Computed values

R-3 Te4O9(0001) on P63/mmc WS2(0001) by r²SCAN+rVV10 with HSE06 band edges -> Ev(Te4O9) - Ev(WS2) -2.02 eV, Ec(Te4O9) - Ec(WS2) 0.0933 eV
cubic NaF(100)/orthorhombic BaSiO3(001) heterojunction by r²SCAN+rVV10 with HSE06 band edges -> Ev(NaF) - Ev(BaSiO3) -2.06 eV, Ec(NaF) - Ec(BaSiO3) 0.318 eV
R3m MoS2(0001) on Fd-3m Si(110), fit 3 by r²SCAN+rVV10 with HSE06 band edges -> Ev(MoS2) - Ev(Si) -0.142 eV, Ec(MoS2) - Ec(Si) 0.153 eV
orthorhombic Si2N2O(110)/rhombohedral Al2O3(01-12) heterojunction by r²SCAN+rVV10 with HSE06 band edges -> Ev(Si2N2O) - Ev(Al2O3) 1.37 eV, Ec(Si2N2O) - Ec(Al2O3) -0.180 eV
cubic MgO(100)/orthorhombic Rh2S3(001) heterojunction, lattice match 2 by r²SCAN+rVV10 with HSE06 band edges -> Ev(MgO) - Ev(Rh2S3) -0.612 eV, Ec(MgO) - Ec(Rh2S3) 4.94 eV
cubic BaF2(110)/orthorhombic CaPtO3(110) heterojunction by r²SCAN+rVV10 with HSE06 band edges -> Ev(BaF2) - Ev(CaPtO3) -3.90 eV, Ec(BaF2) - Ec(CaPtO3) 1.82 eV
cubic PbF2(111)/orthorhombic CuSbS2(001) heterojunction by r²SCAN+rVV10 with HSE06 band edges -> Ev(PbF2) - Ev(CuSbS2) -1.85 eV, Ec(PbF2) - Ec(CuSbS2) 1.94 eV
trigonal MgBr2(0001)/trigonal Hf2N2S(01-11) heterojunction by r²SCAN+rVV10 with HSE06 band edges -> Ev(MgBr2) - Ev(Hf2N2S) -2.69 eV, Ec(MgBr2) - Ec(Hf2N2S) 1.02 eV
cubic CuI(110)/tetragonal PbTiO3(100) heterojunction by r²SCAN+rVV10 with HSE06 band edges -> Ev(CuI) - Ev(PbTiO3) 1.52 eV, Ec(CuI) - Ec(PbTiO3) 1.22 eV
cubic LiF(100)/cubic GaN(100) heterojunction by r²SCAN+rVV10 with HSE06 band edges -> Ev(LiF) - Ev(GaN) -5.32 eV, Ec(LiF) - Ec(GaN) 3.52 eV
I4/mmm Ba2ZrO4(001) on P-3m1 Ba5Nb4O15(0001) by r²SCAN+rVV10 with HSE06 band edges -> Ev(Ba2ZrO4) - Ev(Ba5Nb4O15) 1.36 eV, Ec(Ba2ZrO4) - Ec(Ba5Nb4O15) 1.87 eV
trigonal BeF2(10-10)/SiO2(100) [P4_12_12] heterojunction by r²SCAN+rVV10 with HSE06 band edges -> Ev(BeF2) - Ev(SiO2) -2.00 eV, Ec(BeF2) - Ec(SiO2) 1.51 eV